ordered Cd<sub>0.8</sub>Hg<sub>0.2</sub>S<sub>0.4</sub>Se<sub>0.6</sub> (Cm), neutral Se-site vacancy (V<sub>Se</sub>) (next to 3 Cd and 1 Hg), 30-site supercell, all Δμ = 0 relative to the elemental phases | GGA-PBEsol | energy of formation: 1.97 eV
intermetallic MgYZn<sub>4</sub> (P6/mmm), neutral interstitial Mg (Mg<sub>i</sub>), 36-site supercell, all Δμ = 0 relative to the elemental phases | SevenNet-0 (machine-learned potential) | energy of formation: 0.58 eV
Y3ScIr4 (P4/mmm), neutral Ir-on-Sc antisite, 32-atom cell, from the pure elements | MACE-MPA-0 (machine-learned potential) | energy of formation: 3.48 eV
Pb3 S1 Se3 Sn1 (Pmm2), neutral Pb-site vacancy (V<sub>Pb</sub>) (site 1 of 3), 32-site supercell, all Δμ = 0 relative to the elemental phases | MS2 (remark: doubtful: it includes the strain energy of another functional's geometry) | energy of formation: 1.42 eV